Q: What does SevenNet-0 (machine-learned potential) give for Mg3SSeTe in P3m1?
A: The ΔE$_{f}$ is -1.15 eV per atom.

Task: estimate the optB88-vdW result for NbMoCN in R3m, no. 160 (remark: doubtful: it includes the strain energy of another functional's geometry).
Answer: ΔE$_{f}$ -0.67 eV per atom

Task: estimate the SevenNet-l3i5 (machine-learned potential) result for CsBa$_{2}$PI$_{2}$ in P-6m2, no. 187.
Answer: ΔE$_{f}$ -1.50 eV per atom

Q: What does GGA-PBE give for NbSiCSn in Pmm2, no. 25 (remark: doubtful: it includes the strain energy of another functional's geometry)?
A: The ΔE$_{f}$ is 0.49 eV per atom.

Task: estimate the SCAN result for potassium silver telluride (KAgTe) in P4/nmm, no. 129 (remark: doubtful: it includes the strain energy of another functional's geometry).
Answer: ΔE$_{f}$ -0.70 eV per atom

Q: What does PBE+D3(BJ) give for GaSbSeTe$_{2}$ in R3m, no. 160?
A: The ΔE$_{f}$ is -0.21 eV per atom.

Task: estimate the BLYP result for cobalt nickel silicide (Co$_{3}$NiSi$_{8}$) in Cmmm, no. 65 (remark: doubtful: it includes the strain energy of another functional's geometry).
Answer: ΔE$_{f}$ -0.14 eV per atom

Task: estimate the PW91 result for ordered Al$_{0.5}$In$_{0.5}$As in P4/mmm, no. 123 (remark: doubtful: it includes the strain energy of another functional's geometry).
Answer: ΔE$_{f}$ 0.08 eV per atom

Task: estimate the rVV10 result for barium magnesium tin oxide (BaMgSn$_{2}$O$_{6}$) in P4/mmm, no. 123 (remark: doubtful: it includes the strain energy of another functional's geometry).
Answer: ΔE$_{f}$ -2.01 eV per atom

Q: What does PBE+D3(BJ) give for ordered In$_{0.5}$Ga$_{0.5}$S$_{0.5}$Se$_{0.5}$ in P-6m2, no. 187?
A: The ΔE$_{f}$ is -0.55 eV per atom.

Task: estimate the vdW-DF-C09 result for magnesium vanadium oxide (Mg$_{3}$VO$_{4}$) in Pm-3m, no. 221.
Answer: ΔE$_{f}$ -2.68 eV per atom

Q: What does MACE-MPA-0 (machine-learned potential) give for Pt$_{5}$PdGe$_{2}$Si in Amm2, no. 38?
A: The ΔE$_{f}$ is -0.50 eV per atom.